DFT results

Q: What does PBE+D3(BJ) give for a sheet of MgI2O6 [P3] (1 layer) (remark: doubtful)?
A: The average nearest-neighbor distance is 1.872 Å.

Q: What does PBEsol give for tetragonal WSi2(110) surface (4.5 Å film)?
A: The average nearest-neighbor distance is 2.533 Å, the vertical distance between the film's topmost and bottommost nuclei is 2.435 Å and the shortest interatomic contact is 2.533 Å.

Q: What does rev-vdW-DF2 give for a sheet of FeGa2S4 [P-3m1] (1 layer)?
A: The average nearest-neighbor distance is 2.287 Å, the vertical distance between the top and bottom atoms is 9.111 Å and the unit-cell edge length a is 3.620 Å.

Task: estimate the PBEsol result for CdZn2O3(010) surface [Imm2, orthorhombic] (5.0 Å film).
Answer: average nearest-neighbor distance 1.924 Å, vertical distance between the film's topmost and bottommost nuclei 3.609 Å and shortest interatomic contact 1.855 Å

Q: What does PBE+D3(BJ) give for a 2D form of ZrSnS4 [P2/m, monoclinic] (2 layers)?
A: The average nearest-neighbor distance is 2.554 Å, the vertical distance between the top and bottom atoms is 8.748 Å and the average spacing between neighboring layers is 5.794 Å.

Q: What does PBE+D3(BJ) give for a sheet of TaWS4 [Cm] (1 layer)?
A: The average nearest-neighbor distance is 2.427 Å, the vertical distance between the top and bottom atoms is 3.145 Å, the unit-cell edge length a is 3.245 Å and the b lattice parameter is 5.631 Å.

Q: What does PBE give for the (100) surface of ZrSiO4 [I-4m2] (7.5 Å film)?
A: The average nearest-neighbor distance is 1.810 Å, the vertical distance between the film's topmost and bottommost nuclei is 6.288 Å and the shortest interatomic contact is 1.644 Å.

Q: What does PBE+D3(BJ) give for a sheet of MoSTe [R3m] (3 layers)?
A: The average nearest-neighbor distance is 2.514 Å, the vertical distance between the top and bottom atoms is 16.07 Å and the average spacing between neighboring layers is 6.341 Å.

Q: What does PBEsol give for a sheet of HfZrSe6?
A: The average nearest-neighbor distance is 2.547 Å, the vertical distance between the top and bottom atoms is 6.138 Å, the unit-cell edge length a is 3.709 Å, the b lattice parameter is 5.339 Å, the average bond length from Zr to its 8 closest atoms is 2.754 Å and the average bond length from Hf to its 8 closest atoms is 2.744 Å.

Task: estimate the r2SCAN result for Na3SbS4(001) surface [I-43m, cubic] (14.2 Å film).
Answer: average nearest-neighbor distance 2.558 Å, vertical distance between the film's topmost and bottommost nuclei 13.51 Å and shortest interatomic contact 2.335 Å

Task: estimate the PBEsol result for NiAs-type ZrTe(10-10) surface (12.8 Å film).
Answer: average nearest-neighbor distance 2.835 Å, vertical distance between the film's topmost and bottommost nuclei 11.95 Å and shortest interatomic contact 2.743 Å

Task: estimate the PBEsol result for W2Mo(010) surface [Fmmm, orthorhombic] (8.9 Å film).
Answer: average nearest-neighbor distance 2.663 Å, vertical distance between the film's topmost and bottommost nuclei 6.544 Å and shortest interatomic contact 2.655 Å

Task: estimate the PBEsol result for a (100)-cut slab of MoSi2 (about 8 Å thick, with Nb for the outermost Mo).
Answer: average nearest-neighbor distance 2.583 Å, vertical distance between the top and bottom atoms 6.436 Å and distance from a substituent to the closest unsubstituted atom of the slab 2.619 Å

Q: What does PBEsol give for rutile-type ZrO2(001) surface (4.8 Å film)?
A: The average nearest-neighbor distance is 2.000 Å, the vertical distance between the film's topmost and bottommost nuclei is 3.092 Å and the shortest interatomic contact is 1.984 Å.

Q: What does PBEsol give for Mg3Zn2O5(100) surface [C2/m, monoclinic] (13.0 Å film)?
A: The average nearest-neighbor distance is 2.016 Å, the vertical distance between the film's topmost and bottommost nuclei is 12.06 Å and the shortest interatomic contact is 1.865 Å.

Task: estimate the PBE result for HfZr2CN2(010) surface [Imm2, orthorhombic] (4.6 Å film).
Answer: average nearest-neighbor distance 2.215 Å, vertical distance between the film's topmost and bottommost nuclei 2.375 Å and shortest interatomic contact 2.171 Å